r2SCAN+U+rVV10 predicts that MoCl3 (P-31c) has an electron band mass of 17.00 m₀. DFT-r2SCAN gives Sr₂NCl (strontium nitride chloride) (R3̄m) an elastic stiffness C11 of 103 GPa, an elastic stiffness C12 of 31.6 GPa, an elastic stiffness C13 of 28.9 GPa, an elastic stiffness C33 of 94.0 GPa, an elastic stiffness C44 of 30.8 GPa and an elastic stiffness C14 of 6.7 GPa.